With r²SCAN, we obtain for Zr₂BeSi₃ (P-6m2) a total magnetic moment per atom of 0.00 μB/atom. With r²SCAN+D4, we obtain for mercury(II) bromide iodide (HgIBr) (Pmmn) a total magnetic moment per atom of 0.00 μB/atom. Calculations on SrMg₃Hg (P4/nmm) with r²SCAN yield a D_calc of 4.51 g/cm3, an energy relative to competing phases of -13 meV atom⁻¹, a cohesive energy of 1.75 eV atom⁻¹ and a total density of states (TDOS) at EF of 0.37 per eV per atom. Calculations on CsAs (P2₁2₁2₁) with r²SCAN+rVV10 yield a calculated EP at the smallest direct gap of 0.00 eV and a calculated absorption onset relative to the band gap of 0.23 eV. Calculations on PdAgCd₂ (Fm-3m) with r²SCAN yield a ΔHf of -0.26 eV atom⁻¹. Calculations on Co₂CuGe (I4/mmm) with r²SCAN yield a ΔHf of 0.06 eV atom⁻¹. With r²SCAN+rVV10, we obtain for Y₃Ni₃Ga (Cmcm) an intraband plasma frequency maximised over crystal directions of 3.72 eV and an ωp,max/ωp,min of 1.59. With DD-r²SCANH with spin-orbit coupling, we obtain for Rb₂(NO₂)Cl (Amm2) an Eg^dir − Eg (DD-r2SCANH) of 0.09 eV. With LDA, we obtain for LiPtGa₂ (Fm-3m) (compare: mixture) a calculated LDA band gap of 0.00 eV. Calculations on tetragonal tungsten disilicide (I4/mmm) with r²SCAN yield a r2SCAN square-wire resistivity ρ (w = 8 nm, T = 300 K) of 24.2 micro-ohm cm. With GW (G₀W₀@r²SCAN), we obtain for LaCdAsO (P4/nmm) (start: r²SCAN) a calculated band gap of 2.01 eV. Calculations on LaBi2Te (Cmcm) with rev-vdW-DF2 yield a total magnetic moment per atom of 0.00 μB/atom. Calculations on Zr₂TiNbSb₂ (P-4m2) with r²SCAN yield a ΔHf of -0.69 eV atom⁻¹. With r²SCAN, we obtain for MgGe (P4/mmm) a ΔHf of -0.04 eV atom⁻¹. With PBE, from the optical spectrum, we obtain for ordered PtIn₀.₅Al₀.₅ (I4/mcm) (wavelength: 633, thickness: 10) a Drude plasma frequency of 6.33 eV. Calculations on Ca₂NbO₃N (Pca2₁) with r²SCAN+rVV10 yield a D_calc of 4.16 g/cm3 and a cohesive energy of 6.28 eV atom⁻¹. With an independent-particle absorption spectrum (r²SCAN, shifted to HSE06's gap), we obtain for beryllium tungstate (BeWO₄) (I4₁/amd) an IPA optical dielectric constant of 5.77, a static birefringence Δn (IPA) of 0.076, a static refractive index in the independent-particle approximation of 2.40, an optical birefringence at λ = 589 nm (provided ħω is below the direct bandgap) of 0.105, a sub-direct-gap refractive index n(589 nm) of 2.50 and a difference in optical absorption threshold between polarizations of 0.09 eV. With HSE06, we obtain for Sr₄Sb₂O (I4mm) a calculated lowest direct bandgap of 1.69 eV. Calculations on MgIrH2 (P4/mmm) with r²SCAN yield a V/N of 9.3 Å3/atom. With r²SCAN, from the optical spectrum, we obtain for ReOBr2 (C2/m) a Drude plasma frequency of 3.77 eV. With r²SCAN, we obtain for gadolinium fluoride (GdF₃) (Pmmn) a V/N of 12.0 Å3/atom. Calculations on hexagonal yttrium indium oxide (P6₃cm) with r²SCAN yield a D_calc of 5.97 g/cm3, an energy relative to competing phases of 4 meV atom⁻¹ and a cohesive energy of 5.87 eV atom⁻¹. Calculations on NaMgBN2 (P4/nmm) with r²SCAN yield a V/N of 15.0 Å3/atom. With r²SCAN+rVV10, we obtain for calcium lanthanum sulfide (CaLa₂S₄) (Cc) a V/N of 23.3 Å3/atom.